Simulation summary

Task: estimate the PET-MAD (on structures that it relaxed, not DFT) result for a (101̄1) slab of calcium ruthenium rhodium phosphide (CaRu₃Rh₃P₄) [P6̄m2].
Answer: N₂ dissociation barrier starting from the gas-phase molecule, with energies and relaxed structures from a machine-learned interatomic potential 1.93 eV and dissociation barrier of adsorbed N₂ (MLIP, on MLIP-relaxed structures) 3.44 eV

Task: estimate the PET-MAD (on structures that it relaxed, not DFT) result for the (001) surface of LiMgHfPd [P4/nmm].
Answer: N₂ dissociation barrier starting from the gas-phase molecule, with energies and relaxed structures from a machine-learned interatomic potential 0.11 eV and dissociation barrier of adsorbed N₂ (MLIP, on MLIP-relaxed structures) 1.47 eV

Task: estimate the PET-MAD (on structures that it relaxed, not DFT) result for the (001) surface of LiCaRu4As4 [P4mm].
Answer: N₂ dissociation barrier starting from the gas-phase molecule, with energies and relaxed structures from a machine-learned interatomic potential 2.24 eV and dissociation barrier of adsorbed N₂ (MLIP, on MLIP-relaxed structures) 2.88 eV

Task: estimate the PET-MAD (on structures that it relaxed, not DFT) result for a (0 1 0) slab of intermetallic La₂Ir₂Ga [Cmce].
Answer: N₂ dissociation barrier starting from the gas-phase molecule, with energies and relaxed structures from a machine-learned interatomic potential 0.49 eV and dissociation barrier of adsorbed N₂ (MLIP, on MLIP-relaxed structures) 1.40 eV

Q: What does PET-MAD, on structures that it relaxed and DFT didn't give for a (1 0 1) slab of zirconium molybdenum ruthenium phosphide (ZrMoRu₂P₂) [P2₁/m] (remark: on (101), nearest to Ru)?
A: The N₂ dissociation barrier starting from the gas-phase molecule, with energies and relaxed structures from a machine-learned interatomic potential is 1.35 eV, the dissociation barrier of adsorbed N₂ (MLIP, on MLIP-relaxed structures) is 2.42 eV and the MLIP transition-state energy for N₂ dissociation on MLIP-relaxed structures is 1.35 eV.

Q: What does PET-MAD, on structures that it relaxed and DFT didn't give for a (112̄1) slab of intermetallic LaIrIn [P6̄2m] (remark: on the LaIr side of (11−21), nearest to Ir and La)?
A: The N₂ dissociation barrier starting from the gas-phase molecule, with energies and relaxed structures from a machine-learned interatomic potential is 1.09 eV, the dissociation barrier of adsorbed N₂ (MLIP, on MLIP-relaxed structures) is 1.58 eV and the MLIP transition-state energy for N₂ dissociation on MLIP-relaxed structures is 1.09 eV.

Q: What does PET-MAD (on structures that it relaxed, not DFT) give for a (0001) slab of yttrium nickel boride (Y₃Ni₇B₂) [R3̄m]?
A: The N₂ dissociation barrier starting from the gas-phase molecule, with energies and relaxed structures from a machine-learned interatomic potential is 0.00 eV and the dissociation barrier of adsorbed N₂ (MLIP, on MLIP-relaxed structures) is 1.22 eV.

Task: estimate the PET-MAD, on structures that it relaxed and DFT didn't result for the (001) surface of ThRhSbN [P4/nmm] (remark: on the Th side of (001), nearest to N and Th).
Answer: N₂ dissociation barrier starting from the gas-phase molecule, with energies and relaxed structures from a machine-learned interatomic potential 2.27 eV, dissociation barrier of adsorbed N₂ (MLIP, on MLIP-relaxed structures) 3.40 eV, MLIP transition-state energy for N₂ dissociation on MLIP-relaxed structures 2.27 eV and dissociative adsorption energy of N₂ with fragments on neighboring sites, relaxed and evaluated with a machine-learned potential 1.24 eV

Task: estimate the PET-MAD, on structures that it relaxed and DFT didn't result for a (101̄0) slab of intermetallic YNi₄Cu [P6/mmm] (remark: on the YNi side of (10−10), nearest to Ni).
Answer: N₂ dissociation barrier starting from the gas-phase molecule, with energies and relaxed structures from a machine-learned interatomic potential 0.26 eV, dissociation barrier of adsorbed N₂ (MLIP, on MLIP-relaxed structures) 1.95 eV, MLIP transition-state energy for N₂ dissociation on MLIP-relaxed structures 0.26 eV and dissociative adsorption energy of N₂ with fragments on neighboring sites, relaxed and evaluated with a machine-learned potential 0.22 eV

Q: What does PET-MAD (on structures that it relaxed, not DFT) give for a (0 0 1) slab of lithium iron phosphide (LiFeP) [P4/nmm]?
A: The N₂ dissociation barrier starting from the gas-phase molecule, with energies and relaxed structures from a machine-learned interatomic potential is 3.88 eV and the dissociation barrier of adsorbed N₂ (MLIP, on MLIP-relaxed structures) is 4.05 eV.

Task: estimate the PET-MAD, on structures that it relaxed and DFT didn't result for a (1 1 0) slab of intermetallic Zr₂Rh₂Pb [P4/mbm] (remark: on the Zr side of (110), with the saddle 1.12 eV below the gas).
Answer: N₂ dissociation barrier starting from the gas-phase molecule, with energies and relaxed structures from a machine-learned interatomic potential 0.00 eV

Q: What does PET-MAD, on structures that it relaxed and DFT didn't give for a (112̄1) slab of intermetallic YAgPb [P6̄2m] (remark: on the YPb side of (11−21), nearest to Pb and Y)?
A: The N₂ dissociation barrier starting from the gas-phase molecule, with energies and relaxed structures from a machine-learned interatomic potential is 0.67 eV.